DFT results

pristine aluminum (111) substrate, surface Al atom (bonded to 9 Al, and to O of the adsorbate; 0.1 Å above the adsorbate-free surface's top heavy atom; one of 2 alike) beside reacted CO2 (split into O (on Al) and CO (on Al)), areal coverage of 0.91 per square nanometer / r2SCAN on r2SCAN+rVV10 geometries (remark: other products may be lower) / initial-state Bader charge of Al (no core hole) 0.69 e / Bader charge of Al with the core hole (hole charge included) -0.51 e
hydroxylated α-Al2O3(1-102) substrate with 4.1 × 10¹⁴ terminal and 4.1 × 10¹⁴ bridging OH groups per cm², surface Al atom (bonded to 5 O, and to O of the adsorbate; 1.6 Å below the adsorbate-free surface's top heavy atom; one of 2 alike) beside reacted acetylacetone (enol) (split into C5H7O2 (on Al) and H (on O)), areal coverage of 0.82 per square nanometer / r2SCAN on r2SCAN+rVV10 geometries (remark: other products may be lower) / initial-state Bader charge of Al (no core hole) 2.52 e / Bader charge of Al with the core hole (hole charge included) 2.95 e / full span of initial-state Al 2p3/2 XPS shifts within the set of like atoms (highest − lowest) 0.18 eV
(101)-oriented α-cristobalite SiO2 with a single-silanol surface concentration of 4.9 × 10¹⁴ cm⁻², Al atom (bonded to 3 C, and to O of the surface) of intact adsorbed Al(tBu)3, areal coverage of 0.61 per square nanometer / r2SCAN on r2SCAN+rVV10 geometries / initial-state Bader charge of Al (no core hole) 2.27 e / Bader charge of Al with the core hole (hole charge included) 2.22 e / number of electrons gained by the adsorbate on core-hole formation from Bader analysis, which overestimates the charge transfer 0.11